| formula | space group | method | maximum local magnetic moment [Bohr magnetons] | μ_0M_s [T] | energy by which FM order is favored over the best competing order [meV per magnetic atom] |
|---|---|---|---|---|---|
| Ba2ReO4 | I4/mmm | DFT (r2SCAN) | 1.21 | 0.00 | -466 |